DFT results

crystal	space group	system	method	remark	step formation energy per period [meV]	step formation energy per length [meV/Å]
Co	Fm-3m	step along [010] on the (100) surface, unreconstructed, one layer high, from the vicinal (401) surface with terraces 6.9 Å wide	LDA on rescaled PBEsol geometries	the same calculation in r2SCAN+rVV10 missed its lab check	423	123.5